At the GGA-PBEsol level, the Si vacancy on Ca/Si-terminated R-3m CaSi2(10-11) (ideal cut, lowest-energy termination) (remark: not checked against measurements; may depend on the cell's size; this ideal face wouldn't be stable in equilibrium) shows a 300 °C effective formation energy referred to the bulk crystal at stoichiometry of 0.39 eV.